First-principles data

* SiH3SiH2 adsorbed on Mo(321) precovered with 5.4 Si per nm², 1.11 nm² cell: optB88-vdW//rev-vdW-DF2 (remark: the same calculation in rev-vdW-DF2 missed its lab check on clean surfaces; a bond is so stretched that an adsorbate may be little more than its pieces; an adsorbate has partly split; an adsorbed state may be short-lived; the clean surface was searched harder than the layer) weakening of adsorption relative to the clean surface (positive if weaker) 0.39 eV
* CHOH* on Ru(10-15) with C5H5 preadsorbed at 1.8 nm⁻², 1.69 nm² surface supercell: RPBE//rev-vdW-DF2 (remark: the same calculation in rev-vdW-DF2 missed its lab check on clean surfaces; the clean surface's cell may differ in width) weakening of adsorption relative to the clean surface (positive if weaker) -0.03 eV